Simulation summary

CsKBaO2 (space group P212121) by HSE06+D3 => calculated E$_{gap}$ 2.9 eV